First-principles data

Calculations on the F_{O} defect in dibismuth trimolybdenum dodecaoxide in No. 14 (Wyck. 4e, frac. coords [0.38, 0.21, 0.43]) with HSE06 (remark: further charges may be stable) yield a (+1/0) defect level above the top of the valence band of 2.84 eV and a (+1/0) defect level below the bottom of the conduction band of 0.84 eV.
With r2SCAN+U, we obtain for a statistically disordered mixed crystal of CaMo0.5Fe0.5O3 in No. 62 a cell volume per atom of 11.6 Å³/atom.
Calculations on InRhF6 in C2/m with r2SCAN+rVV10 yield an exfoliation energy of 21.0 meV/Å^2, an exfoliation energy per atom of 67 meV per atom, a monolayer ionization potential of 7.60 eV and a single-layer electron affinity of 5.43 eV.
With HSE06, we obtain for the CuY2KS4 (001) surface in No. 63 (top layer half a plane of KCuS, then S, from the bulk band edges) an E_vac − E_VBM of 5.27 eV.
With HSE06, we obtain for interstitial vanadium diffusion in indium sesquioxide (bixbyite, 5+ charge state) (remark: this method missed its lab check) a 3D migration barrier of 1.62 eV.
With r2SCAN with HSE06 band edges, we obtain for the H_{i} defect in caesium hydroxide in No. 62 (under the most favorable growth conditions for the defect) a formation energy with the Fermi level at midgap of 0.33 eV.
With r2SCAN with HSE06 band edges, we obtain for the H_{i} defect in ordered Cd0.2Zn0.8Se in No. 119 (under the most favorable growth conditions for the defect) a defect formation energy ΔH_D,q (q = +1, E_F = E_V) of 0.76 eV and a defect formation energy ΔH_D,q (q = -1, E_F = E_V) of 4.00 eV.
With HSE06, we obtain for Se vacancy in La3YSe6 in P21/c (site 4e at 0.26 0.68 0.08) a (+2/+1) defect level above the top of the valence band of 1.81 eV, a (+2/+1) defect level below the bottom of the conduction band of 0.85 eV, a (+1/0) defect level above the top of the valence band of 2.22 eV, a (+1/0) defect level below the bottom of the conduction band of 0.44 eV, a (0/-1) defect level above the top of the valence band of 2.46 eV and a (0/-1) defect level below the bottom of the conduction band of 0.20 eV.
Calculations on the H_{i} defect in Mg5B3O9F in No. 62 with HSE06 yield a (+1/-1) defect level above the top of the valence band of 4.16 eV and a (+1/-1) defect level below the bottom of the conduction band of 3.11 eV.
With r2SCAN, we obtain for the Lu4Ba3O9 (0001) surface in No. 155 (top layer Lu, then 3 O, from the bulk band edges) an electron affinity (EA) of -1.53 eV.
Calculations on the Mg_{Sc} defect in Sc3YSe6 in No. 11 (Wyck. 2e, frac. coords [0.17, 0.25, 0.6]) with r2SCAN with HSE06 band edges yield a (0/-1) defect level above the top of the valence band of 0.03 eV and a (0/-1) defect level below the bottom of the conduction band of 1.14 eV.
With r2SCAN, we obtain for the Sn2Ba4O (001) surface in No. 11 (top layer 2 Ba, then Sn) a Δz of surface Ba (positive away from the slab center) of -0.10 Å.